| compound | space group | system | method | remark | result |
|---|---|---|---|---|---|
| SrCaHf2O6 | #44 | neutral oxygen vacancy (VO) (site 1 of 3), pure-element reservoirs, 30-atom supercell | r²SCAN | doubtful | formation energy 7.06 eV |
| Zr6In2N | #225 | - | PBEsol | - | bulk modulus B 123 GPa |